DFT results

α-gallium(III) nitride, substitutional Be on the Ga site ($\mathrm{Be_{Ga}}$), defects of charge -1 at 1 × 10²⁰ cm⁻³, no scattering by free electrons or holes by HSE06 (partly with r²SCAN force constants) + T-matrix and Boltzmann transport (remark: the same calculation in r2SCAN missed its lab check on dopants that give free carriers) => mean phonon-defect scattering rate from the mass change alone (1 THz) 0.031 ns⁻¹, mean phonon-defect scattering rate from the mass change alone (1.5 THz) 0.15 ns⁻¹, mean phonon-defect scattering rate from the mass change alone (2 THz) 0.46 ns⁻¹, mean phonon-defect scattering rate from the mass change alone (3 THz) 2.1 ns⁻¹, mean phonon-defect scattering rate from the mass change alone (4 THz) 6.3 ns⁻¹, mean phonon-defect scattering rate from the mass change alone (6 THz) 41 ns⁻¹
wurtzite ZnO doped with 33.3% Mg on the cation sites, (0001)-oriented film at -3% biaxial strain, single Zn$_{32}$Mg$_{16}$O$_{48}$ special quasirandom structure, lowest unconstrained polarization-switching path found for 48 formula units by r²SCAN+rVV10 (remark: not checked against measurements) => switching barrier 72.1 meV per formula unit
the aqueous cleavage of the Ta-N bond of TaO(OH)2-NHTaO(OH)2 (a cluster model of the oxidised surface of a nitride of Ta) by H2O2 (keeping its O-O bond), 3 further explicit waters, etchant at 1 mol/L, a path on which the metal first binds the new group by ωB97M-V/SMD//B3LYP-D4 (remark: this method missed its lab check; no saddle was found, so a constrained structure stands in for it; includes the metal's uptake of water; the metal may hold too few waters; forms with a further bridge, which can be much lower, were left out) => electronic energy of the third transition state relative to the separated reactants (Ta-N breaks) -128.8 kJ/mol
amorphous InGaZnO_x (In/Ga/Zn molar ratio 1/4/1), Ga atom (bonded to 6 O at 1.90 to 2.16 Å), defect-free, melt-quenched sample 2 by HSE06 on r²SCAN geometries (remark: such values missed their lab check; a learned potential made the glass) => quadrupole coupling C_Q of ⁷¹Ga -22.1 MHz
amorphous Si$_{3}$N$_{4}$ with areal densities of 4.3 × 10¹⁴ NH$_{2}$/cm² and 4.3 × 10¹⁴ NH/cm², I atom (bonded to Si) of intact adsorbed SiH2I2, adsorption density 0.86 nm⁻² by r²SCAN ΔSCF on r²SCAN+rVV10 geometries (remark: not checked against measurements; one small patch, and a learned potential made the glass; the surface is metastable, as it has a lower form; partly dissociated, with a bond stretched by over 18%) => core-level I 3d5/2 binding-energy shift (relative to I bonded to Si in gaseous SiH2I2) -2.71 eV, initial-state part of the I 3d5/2 shift (relative to I bonded to Si in gaseous SiH2I2) -1.66 eV, final-state (screening) part of the I 3d5/2 shift (relative to I bonded to Si in gaseous SiH2I2) -1.05 eV
reaction Al(EtCp)Cl2* → AlCl2* + (EtCp)* on Al-terminated RuAl(100) by RPBE//rev-vdW-DF2 (remark: this method puts whole depositions too far uphill) => reaction energy (each species adsorbed separately) 0.09 eV
solid Zr(C5H5)2(CH3Se)2 (CH3Se has SMILES C[Se-]), molecular crystal, space group P41212, 4 formula units per primitive cell, hypothetical packing copied from the Hf analogue by r²SCAN-D4//rev-vdW-DF2 (remark: the same calculation in rev-vdW-DF2 missed its lab check on differences between like compounds) => static sublimation energy (no vibrations) 110.3 kJ/mol, sublimation enthalpy at 298 K (estimated as the static energy minus 2RT) 105.4 kJ/mol, D4 dispersion part of the static sublimation energy 62.2 kJ/mol
low-density amorphous InGaZnO$_{4}$ (4.75 g/cm³), O atom (bonded to 1 In, 1 Ga and 1 Zn at 1.80 to 2.07 Å), defect-free, melt-quenched sample 1 by r²SCAN with semicore states (remark: such values missed their lab check; a learned potential made the glass) => quadrupole coupling C_Q of ¹⁷O 5.20 MHz
gas-phase reaction GeH2(AsH3) → GeH2 + AsH3 by ωB97M(2)//PBE0-D3(BJ) (remark: not checked against measurements) => bond dissociation enthalpy at 298 K 67.9 kJ/mol
dissociation of GeHI$_{3}$ into GeI$_{3}$ and H in the gas phase by ωB97M-V//ωB97X-D3(BJ) (remark: not checked against measurements) => bond dissociation energy at 0 K 2.95 eV
gas-phase reaction [ZrH4]2 → 2 ZrH4 by a collision-limit estimate on CCSD(T)//PBE0-D3(BJ) (remark: not checked against measurements) => log10 of an upper bound on the high-pressure rate constant in s⁻¹ (200 °C) -4.1, log10 of an upper bound on the high-pressure rate constant in s⁻¹ (300 °C) -0.6, log10 of an upper bound on the high-pressure rate constant in s⁻¹ (400 °C) 1.9
Sn on Bi's site in free-standing monolayer BiOCl by r²SCAN+rVV10 (remark: not checked against measurements) => formation energy when neutral (from α-Sn and solid Bi) 0.73 eV
substitutional As at the Ni site 3.3 Å below the Ni/Si-terminated NiSi(010) surface, crystal axes b, a, c in order of increasing length by rev-vdW-DF2 => height of As above the clean surface's top atoms -3.18 Å, displacement of As from the lattice site 0.25 Å, distance from As to the nearest Si 2.43 Å, distance from As to the nearest Ni 2.58 Å, Bader charge of As -0.53 e, largest displacement of a host atom 0.39 Å
a free-standing (0001) film of 6 cation layers cut from wurtzite (P63mc) ZnO, bare, faces named by its polarization as cut by r²SCAN+rVV10 (remark: not checked against measurements; the film left that phase as it relaxed, and what it became depends on the search) => mean bond length of O bound to 3 cations (at the polarization's negative face) 1.87 Å, mean Bader charge of O bound to 3 cations (at the polarization's negative face) -1.26 e
polar orthorhombic (Pca21) Hf0.5Zr0.5O2 with In on 3.12% of the cation sites and Ta on 3.12% of the cation sites, stress-free, one quasi-random Hf15Zr15InTaO64 cell, single domain, axis 1 the long one and 3 along the polarization as counted from fluorite by DFT-PBEsol (remark: not checked against measurements) => elastic constant C44 85 GPa, elastic constant C55 86 GPa, elastic constant C66 125 GPa
gas-phase reaction WF5(SH) → WF5 + SH by PBE0-D3(BJ) => W-S distance to the leaving ligand in the reactant 2.353 Å, total Wiberg-Mayer bond order to the leaving ligand 1.09, relaxed force constant of the bond that breaks 244 N/m, Bader charge on the leaving ligand in the reactant -0.30 e, electronic dissociation energy to unrelaxed fragments 333 kJ/mol
amorphous Ga-Zn-O with Ga:Zn = 1:1, O atom (bonded to 1 Ga and 3 Zn at 1.89 to 2.05 Å), defect-free, melt-quenched sample 1 by r²SCAN with semicore states (remark: such values missed their lab check; a learned potential made the glass) => quadrupole coupling C_Q of ¹⁷O 2.49 MHz
BCl$_{3}$ adsorbed on germanium (100)-(2×1) terminated with one H per dimer atom, adsorbed as the whole molecule, 0.78 per square nanometre by r²SCAN+rVV10 => net Bader charge on the adsorbate -0.16 e, vacuum level shift on adsorption 0.61 eV
amorphous In-Zn-O with In:Zn = 1:3, O atom (bonded to 1 In and 3 Zn; 3.87 Å from the defect) at an O vacancy holding one H (charge +1; as H on metal; the missing O was bonded to 3 In and 1 Zn; nearest metals Zn at 2.0 Å, In at 2.1 Å, In at 2.2 Å, In at 2.7 Å and Zn at 2.8 Å) by DFT (r2SCAN) (remark: such values missed their lab check; a learned potential made the glass) => quadrupole coupling C_Q of ¹⁷O -2.96 MHz, field-gradient asymmetry η 0.69
amorphous InGaZnO_x (In/Ga/Zn molar ratio 4/2/3), In atom (with a share of the trapped electrons; neighbours O at 2.06, 2.21 and 2.24 Å; nearest metal In at 2.84 Å; 4.22 Å from the defect) at interstitial H (charge -1; as a hydroxyl; nearest metals Zn at 2.4 Å, In at 2.6 Å, In at 2.6 Å, In at 3.0 Å and In at 3.0 Å) by HSE06 on r²SCAN geometries (remark: such values missed their lab check, which had only other elements; a learned potential made the glass; it may ionize in a larger cell; metals trap two of the electrons, and in HSE06 such forms are almost never as stable as charge +1; includes a lasting rearrangement of the glass) => quadrupole coupling C_Q of ¹¹⁵In -411 MHz, field-gradient asymmetry η 0.68
gas-phase reaction VHCl3 → VCl3 + H by ωB97M-V//PBE0-D3(BJ) (remark: not checked against measurements; unsure, as CCSD(T) disagrees) => bond dissociation enthalpy at 298 K 164.3 kJ/mol, Gibbs energy of reaction at 298 K and 1 bar 133 kJ/mol, Gibbs energy of reaction at 500 K and 1 bar 111 kJ/mol, Gibbs energy of reaction at 700 K and 1 bar 89 kJ/mol
reaction Rh(CH3C(O)CHC(CH2)O)(cod)* → Rh(cod)* + CH3C(O)CHC(CH2)O* on Rh(211), cod: 1,5-cyclooctadiene by optB88-vdW//rev-vdW-DF2 (remark: this method puts whole depositions too far uphill) => reaction energy (each species adsorbed separately) -0.49 eV
Zr$_{3}$Al [Pm-3m, no. 221], off-stoichiometric, +0.2 at.% Zr by RPBE + transition-state theory with r²SCAN vibrations (remark: the same calculation in r2SCAN missed its lab check on diffusion in compounds; leaves out a mechanism that could be faster; a lower path may exist) => Arrhenius activation energy at 300 °C of the net-transport (not tracer) diffusivity of whole formula units 3.66 eV, log10 of the net-transport (not tracer) diffusivity of whole formula units in cm²/s at 100 °C -49.8, log10 of the net-transport (not tracer) diffusivity of whole formula units in cm²/s at 300 °C -32.9, log10 of the net-transport (not tracer) diffusivity of whole formula units in cm²/s at 400 °C -27.9
Al(C$_{2}$H$_{5}$)$_{2}$I on the Al/Sc-terminated (111) surface of Al$_{3}$Sc by optB88-vdW//rev-vdW-DF2 (remark: the same calculation in rev-vdW-DF2 missed its lab check on binding energies; an adsorbate has partly split; some starts fell apart, so it may be short-lived) => harmonic free energy of adsorption at 10 Pa (200 °C) -0.64 eV, harmonic free energy of adsorption at 10 Pa (300 °C) -0.36 eV, harmonic free energy of adsorption at 10 Pa (400 °C) -0.08 eV
HNEt2 adsorbed on α-cristobalite SiO2(101) with 4.9 single silanols per nm², adsorbed as the whole molecule, 0.61 per square nanometre by r²SCAN+rVV10 (remark: at best metastable, as a reacted form is lower in r2SCAN+rVV10) => net Bader charge on the adsorbate 0.11 e, vacuum level shift on adsorption -0.49 eV
CF$_{4}$ adsorbed on the Mo (110) facet by detailed balance with unit sticking on optB88-vdW//rev-vdW-DF2 (remark: the same calculation in rev-vdW-DF2 missed its lab check on binding energies) => log10 of the desorption rate constant in s⁻¹ (200 °C) 12.9, log10 of the desorption rate constant in s⁻¹ (300 °C) 13.1, log10 of the desorption rate constant in s⁻¹ (400 °C) 13.2
carrollite (copper cobalt sulfide), geometry optimized at the r²SCAN level by PBEsol + Boltzmann transport with a constant mean free path (remark: the same calculation in r2SCAN missed its lab check) => ordinary weak-field Hall coefficient at 295 K (negative if electron-like) 1.93 ×10⁻¹⁰ m³/C
isolated system of two neutral copper atoms, lowest electronic state found, classical scattering, repulsive part of the potential, vs. center-of-mass energy by scalar-relativistic MP2 (remark: not checked against measurements; less sure, as one determinant describes the pair poorly) => momentum-transfer cross section (at 100 eV) 3.49 Å²
interstitial H near the interface of monoclinic HfO2(001) on amorphous SiO2, 0.5 Å into the amorphous SiO2 from interface 2, bonded to 1 O at charge +1, bonded to 2 Hf at charge -1, Fermi level at the VBM of monoclinic HfO2, against H2 molecules by HISS (remark: one site in one model; the H stays a proton, with its electrons on the stack's own atoms; not checked against measurements) => formation energy (charge 0) 1.17 eV
the gas-phase dissociative ionization e⁻ + GaMe3(OH2) → GaMe2(OH2)⁺ + CH3 + 2 e⁻ by PBE0-D3(BJ)//ωB97X-D3(BJ) (remark: not checked against measurements) => thermochemical threshold energy at 0 K 8.27 eV
Hf$_{0.5}$Zr$_{0.5}$O$_{2}$ + 6.25 at.% Yb (cation basis), orthorhombic Pbca, antipolar, with 1.56% of O sites empty to balance the dopant charge, unstressed, disorder represented by a single Hf$_{15}$Zr$_{15}$Yb$_{2}$O$_{63}$ quasirandom cell by r²SCAN+rVV10 => mean Bader charge of Yb 2.20 e, mean Bader charge of Hf 2.73 e, mean Bader charge of Zr 2.69 e, mean Bader charge of O -1.36 e
xenon–bismuth neutral-atom pair in isolation, lowest state identified, atoms colliding head-on, vs. initial relative kinetic energy by scalar-relativistic MP2 (remark: not checked against measurements; lacks spin-orbit coupling, which matters here) => distance of closest approach (at 1 eV) 2.946 Å, distance of closest approach (at 3 eV) 2.457 Å, distance of closest approach (at 10 eV) 2.041 Å, distance of closest approach (at 30 eV) 1.707 Å, distance of closest approach (at 100 eV) 1.356 Å